trigonal Bi₂Mg₂Sr in P3̄m1
functional: r²SCAN + SOC
hole-band spin splitting: 0.00 meV
VB spin-splitting coefficient α: 0.00 eV Å
SOC-induced conduction-band spin splitting: 0.00 meV
k-linear conduction-band spin-splitting coefficient: 0.00 eV Å

C24H22K2O12P4 in P-1
functional: r²SCAN + SOC
hole-band spin splitting: 0.00 meV
VB spin-splitting coefficient α: 0.00 eV Å
SOC-induced conduction-band spin splitting: 0.00 meV
k-linear conduction-band spin-splitting coefficient: 0.00 eV Å

orthorhombic Ce₂Cs₂S₅ in Cmce
functional: r²SCAN + SOC
hole-band spin splitting: 0.00 meV
VB spin-splitting coefficient α: 0.00 eV Å
SOC-induced conduction-band spin splitting: 0.00 meV
k-linear conduction-band spin-splitting coefficient: 0.00 eV Å

triclinic C₁₈H₁₅Cl₃O₂ in P1̄
functional: r²SCAN + SOC
hole-band spin splitting: 0.00 meV
VB spin-splitting coefficient α: 0.00 eV Å
SOC-induced conduction-band spin splitting: 0.00 meV
k-linear conduction-band spin-splitting coefficient: 0.00 eV Å